Simulation summary

* Cd1 Pb2 Se1 Te2 (P3m1, trigonal), neutral oxygen at an interstitial site (Oᵢ), 24-site supercell: r2SCAN calculated widest gap near the Fermi level 0.724 eV, calculated gap between filled and empty levels 0.724 eV
* Mg3 O8 Zn5 (R3m, rhombohedral): PBEsol calculated widest gap near the Fermi level 1.067 eV, calculated gap between filled and empty levels 1.067 eV
* Ag1 Ba1 S2 Se1 Y1 (Cmcm, orthorhombic): PBEsol calculated widest gap near the Fermi level 1.341 eV, calculated gap between filled and empty levels 1.341 eV
* As1 Ga3 In2 P4 (Cm, monoclinic), neutral phosphorus vacancy (V_P) (next to 2 Ga and 2 In), 30-site supercell: r²SCAN+rVV10+SOC calculated widest gap near the Fermi level 0.687 eV, calculated gap between filled and empty levels 0.000 eV